Calculated properties

formula & space group & system & method & remark & E$_{form}$ [eV] \\
\hline
NiAg$_2$Al$_3$ & P4/mmm & Ag$_\text{Ni}^{0}$ center, 24-atom cell, from the pure elements & LAK & doubtful: it includes the strain energy of another functional's geometry & 2.51 \\